Computed values

Calculations on CF4 on Si0.5Ge0.5(100) whose Si–Ge dimers carry OH on Si and H on Ge, alternating sides along the row (adsorbed without dissociation, 0.82/nm²) with r2SCAN+rVV10 (remark: one random arrangement of the alloy) yield a Q_Bader(adsorbate), net of -0.03 e and a change in vacuum level on adsorption of 0.00 eV.
With rev-vdW-DF2, we obtain for SiH3SiH2 adsorbed on Mo(110) precovered with 2.9 (CH3)3CN per nm² (1.75 nm² cell) (remark: an adsorbed state may be short-lived) an adsorbate net charge from Bader charge analysis of -0.58 e, a ΔΦ_ads of 0.11 eV and a highest harmonic vibrational frequency of the adsorbate of 2144 1/cm.
With rev-vdW-DF2, we obtain for Ru(acac)3 adsorbed on Ru(0001) precovered with 0.6 acac per nm² (1.59 nm² cell, acac: acetylacetonate) an adsorbate net charge from Bader charge analysis of -1.21 e, a ΔΦ_ads of -0.92 eV and a highest harmonic vibrational frequency of the adsorbate of 3109 1/cm.
Calculations on EtI adsorbed on amorphous SiO2 with 2.1 OSiMe3 and 2.1 OH per nm² (adsorbed without dissociation, 0.69/nm²) with r2SCAN+rVV10 (remark: distant slab atoms move, so it may depend on the cell's size; one small patch, and a learned potential made the glass; the surface is metastable, as it has a lower form) yield a Q_Bader(adsorbate), net of 0.03 e and a change in vacuum level on adsorption of 0.16 eV.
With rev-vdW-DF2, we obtain for Ni(CH2CHCH2)Cp adsorbed on Al/Ni-terminated NiAl(110) precovered with 2.1 CH2CHCH2 per nm² (0.94 nm² cell) an adsorbate net charge from Bader charge analysis of -0.05 e, a ΔΦ_ads of -0.14 eV and a highest harmonic vibrational frequency of the adsorbate of 3154 1/cm.
With r2SCAN+rVV10, we obtain for H2O on a Si(100)-(2×1) slab whose dimer atoms each carry one Cl (adsorbed without dissociation, 0.85/nm²) a Q_Bader(adsorbate), net of -0.02 e and a change in vacuum level on adsorption of -0.22 eV.
Calculations on SiClI on Si-terminated hexagonal MoSi2(10-11) with rev-vdW-DF2 (remark: the surface itself rearranges) yield an adsorbate net charge from Bader charge analysis of -0.19 e, an adsorption-induced work function change at a coverage of one adsorbate per 1.07 nm² of -0.04 eV and a highest harmonic vibrational frequency of the adsorbate of 508 1/cm.
With rev-vdW-DF2, we obtain for SiIOC(CH3)(CHC(CH3)(O)) adsorbate on the Si-terminated (111) surface of NiSi2 an adsorbate net charge from Bader charge analysis of -1.19 e, an adsorption-induced work function change at a coverage of one adsorbate per 1.15 nm² of -0.09 eV and a highest harmonic vibrational frequency of the adsorbate of 3062 1/cm.
With rev-vdW-DF2, we obtain for Al(CH3)3F adsorbed on the (110) facet of Al3Ta with Al as the terminating layer an adsorbate net charge from Bader charge analysis of -0.95 e, an adsorption-induced work function change at a coverage of one adsorbate per 1.4 nm² of 0.71 eV and a highest harmonic vibrational frequency of the adsorbate of 2989 1/cm.
Calculations on CCHCHCHC/Ni(111) with rev-vdW-DF2 yield an adsorbate net charge from Bader charge analysis of -0.74 e, an adsorption-induced work function change at a coverage of one adsorbate per 0.85 nm² of -0.71 eV and a highest harmonic vibrational frequency of the adsorbate of 3078 1/cm.
Calculations on RuCp2 adsorbed on fluorinated monoclinic HfO2(-111), with 18.3 F per nm² (adsorbed without dissociation, 0.76/nm²) with r2SCAN+rVV10 (remark: the surface is metastable, as it has a lower form) yield a Q_Bader(adsorbate), net of 0.06 e and a change in vacuum level on adsorption of -0.33 eV.
With rev-vdW-DF2, we obtain for CCCC/Rh(111) an adsorbate net charge from Bader charge analysis of -0.85 e, an adsorption-induced work function change at a coverage of one adsorbate per 1.01 nm² of -0.08 eV and a highest harmonic vibrational frequency of the adsorbate of 1619 1/cm.
With r2SCAN+rVV10, we obtain for InMe3 adsorbed on bare β-Si3N4(0001) (adsorbed without dissociation, 0.67/nm²) (remark: partly dissociated, with a bond stretched by over 18%; the surface is metastable, as it has a lower form; at best metastable, as a reacted form is lower in r2SCAN+rVV10) a Q_Bader(adsorbate), net of -0.02 e and a change in vacuum level on adsorption of -0.73 eV.
With r2SCAN+rVV10, we obtain for NiCp2 adsorbed on bare NiSi(010), in the setting Pnma, whose b is the shortest axis (adsorbed without dissociation, 0.89/nm²) (remark: partly dissociated, with a bond stretched by over 18%; the thin slab distorts; the surface is metastable, as it has a lower form) a Q_Bader(adsorbate), net of -1.20 e, a change in work function on adsorption (ΔΦ) of -0.57 eV and an absolute value of the Hirshfeld magnetic moment on the adsorbate of 0.00 μB.
Calculations on WI2/W(110) with rev-vdW-DF2 (remark: a bond is so stretched that an adsorbate may be little more than its pieces; some starts fell apart, so it may be short-lived) yield an adsorbate net charge from Bader charge analysis of -0.88 e, an adsorption-induced work function change at a coverage of one adsorbate per 1.14 nm² of -0.81 eV and a highest harmonic vibrational frequency of the adsorbate of 186 1/cm.
Calculations on HBr on OH-terminated hexagonal La2O3(0001) with 10.0 OH per square nanometre (adsorbed without dissociation, 0.83/nm²) with r2SCAN+rVV10 (remark: one of several forms of this termination; the surface is metastable, as it has a lower form; at best metastable, as a reacted form is lower in r2SCAN+rVV10) yield a Q_Bader(adsorbate), net of -0.01 e and a change in vacuum level on adsorption of -0.06 eV.